Computed values

DFT (r2SCAN) gives a neutral Y vacancy in Y3GaO (Pm-3m) (40-atom cell, from the pure elements) a defect formation enthalpy ΔH<sub>f</sub> of 0.40 eV.

MACE-MPA-0 (machine-learned potential) predicts that neutral antisite selenium on the rhodium sublattice (SeRh) in Rh<sub>6</sub>LaSe<sub>8</sub> (No. 148) (vs. pure elements, 30 atoms/cell) has a defect formation enthalpy ΔH<sub>f</sub> of 1.60 eV.

r2SCAN+SOC predicts that the neutral tungsten vacancy (VW) in WTi<sub>4</sub>C<sub>4</sub>N (No. 166) (vs. pure elements, 40 atoms/cell) (remark: doubtful: it includes the strain energy of another functional's geometry) has a defect formation enthalpy ΔH<sub>f</sub> of 3.63 eV.

hybrid DFT (HSE06) predicts that neutral antisite iridium on the germanium sublattice (IrGe) (site 3 of 3) in RhIr<sub>3</sub>La<sub>2</sub>Ge<sub>4</sub> (No. 115) (vs. pure elements, 30 atoms/cell) (remark: doubtful: it includes the strain energy of another functional's geometry) has a defect formation enthalpy ΔH<sub>f</sub> of 2.26 eV.

PET-OMat-S (machine-learned potential) predicts that the neutral zinc vacancy (VZn) in Zn<sub>4</sub>CaSi<sub>3</sub> (No. 123) (vs. pure elements, 32 atoms/cell) has a defect formation enthalpy ΔH<sub>f</sub> of 0.45 eV.

hybrid DFT (HSE06) predicts that a neutral oxygen interstitial (O<sub>i</sub>) in Al<sub>3</sub>CuNi<sub>2</sub> (No. 11) (vs. pure elements, 24 atoms/cell) (remark: doubtful: it includes the strain energy of another functional's geometry) has a defect formation enthalpy ΔH<sub>f</sub> of -0.61 eV.

TM predicts that neutral antisite niobium on the titanium sublattice (NbTi) (site 2 of 3) in Ti<sub>5</sub>NbC<sub>6</sub> (No. 10) (vs. pure elements, 24 atoms/cell) (remark: doubtful: it includes the strain energy of another functional's geometry) has a defect formation enthalpy ΔH<sub>f</sub> of 0.41 eV.

PET-OMat-S (machine-learned potential) predicts that a neutral Si-on-Mg antisite in Mg2Pt4AlSi3 (P-4m2) (40-atom cell, from the pure elements) has a defect formation enthalpy ΔH<sub>f</sub> of 2.16 eV.

TM predicts that the neutral silver vacancy (VAg) (5-fold site) in CuAg<sub>2</sub>PO<sub>4</sub> (No. 1) (vs. pure elements, 32 atoms/cell) (remark: doubtful: it includes the strain energy of another functional's geometry) has a defect formation enthalpy ΔH<sub>f</sub> of 0.25 eV.

r2SCAN+D3(BJ)-ATM predicts that neutral antisite strontium on the antimony sublattice (SrSb) in InSr<sub>2</sub>SbO<sub>6</sub> (No. 14) (vs. pure elements, 40 atoms/cell) (remark: doubtful: it includes the strain energy of another functional's geometry) has a defect formation enthalpy ΔH<sub>f</sub> of 5.73 eV.

hybrid DFT (HSE06) gives the neutral calcium vacancy (VCa) (next to 4 Ca and 12 Pt) in Pt<sub>8</sub>LaCa<sub>3</sub> (No. 156) (vs. pure elements, 36 atoms/cell) (remark: doubtful: it includes the strain energy of another functional's geometry) a defect formation enthalpy ΔH<sub>f</sub> of 2.26 eV.

MACE-MPA-0 (machine-learned potential) predicts that the neutral niobium vacancy (Vac<sub>Nb</sub>) in AlV<sub>3</sub>Nb<sub>2</sub> (No. 166) (vs. pure elements, 24 atoms/cell) has a defect formation enthalpy ΔH<sub>f</sub> of 3.97 eV.

DFT-PBEsol predicts that neutral antisite iron on the cobalt sublattice (FeCo) in CoFeLaB<sub>2</sub> (No. 119) (vs. pure elements, 25 atoms/cell) has a defect formation enthalpy ΔH<sub>f</sub> of 0.44 eV.

hybrid DFT (HSE06) gives the neutral sulfur vacancy (VS) (6-fold site) in AIS (No. 160) (vs. pure elements, 28 atoms/cell) (remark: doubtful: it includes the strain energy of another functional's geometry) a defect formation enthalpy ΔH<sub>f</sub> of 1.96 eV.

DFT-PBEsol predicts that the neutral copper vacancy (VCu) in CuNi<sub>3</sub> (No. 65) (32-atom host supercell, Ni-rich regime) has a defect formation enthalpy ΔH<sub>f</sub> of 1.67 eV.

PET-MAD-S 1.6 (machine-learned potential) predicts that a neutral copper self-interstitial (Cu<sub>i</sub>) in Al<sub>3</sub>Cu<sub>2</sub>NiZr<sub>3</sub> (No. 157) (vs. pure elements, 27 atoms/cell) has a defect formation enthalpy ΔH<sub>f</sub> of 2.50 eV.

DFT-PBEsol predicts that a neutral hydrogen interstitial (H<sub>i</sub>) in AgRbSiF<sub>6</sub> (No. 149) (vs. pure elements, 27 atoms/cell) has a defect formation enthalpy ΔH<sub>f</sub> of 0.74 eV.

PET-MAD-S 1.6 (machine-learned potential) gives the neutral palladium vacancy (VPd) (next to 4 Ag and 8 Pd) in AgAuPd<sub>6</sub> (No. 123) (vs. pure elements, 32 atoms/cell) a defect formation enthalpy ΔH<sub>f</sub> of 1.10 eV.

PET-OMat-S (machine-learned potential) gives the neutral cobalt vacancy (VCo) in CoRuTiGe (No. 216) (vs. pure elements, 32 atoms/cell) a defect formation enthalpy ΔH<sub>f</sub> of 0.49 eV.

r2SCAN+rVV10 gives neutral antisite tantalum on the cobalt sublattice (TaCo) (site 1 of 2) in AlCo<sub>6</sub>Ta (No. 187) (vs. pure elements, 24 atoms/cell) (remark: doubtful: it includes the strain energy of another functional's geometry) a defect formation enthalpy ΔH<sub>f</sub> of 0.80 eV.

DFT (LDA) gives neutral antisite silver on the magnesium sublattice (AgMg) in CuAgAuY<sub>3</sub>Mg<sub>3</sub> (No. 143) (vs. pure elements, 27 atoms/cell) (remark: doubtful: it includes the strain energy of another functional's geometry) a defect formation enthalpy ΔH<sub>f</sub> of 0.09 eV.

PET-OMat-S (machine-learned potential) predicts that the neutral gallium vacancy (VGa) in Al<sub>2</sub>GaAs<sub>3</sub> (No. 36) (vs. pure elements, 72 atoms/cell) has a defect formation enthalpy ΔH<sub>f</sub> of 3.14 eV.

r2SCAN+rVV10 gives a neutral oxygen self-interstitial (O<sub>i</sub>) in WMn<sub>3</sub>O<sub>6</sub> (No. 148) (vs. pure elements, 40 atoms/cell) (remark: not the ground state; doubtful: it includes the strain energy of another functional's geometry) a defect formation enthalpy ΔH<sub>f</sub> of -1.14 eV.

hybrid DFT (HSE06) gives neutral antisite magnesium on the scandium sublattice (MgSc) (site 1 of 2) in MoSc<sub>2</sub>MgO<sub>6</sub> (No. 146) (vs. pure elements, 40 atoms/cell) (remark: doubtful: it includes the strain energy of another functional's geometry) a defect formation enthalpy ΔH<sub>f</sub> of 2.69 eV.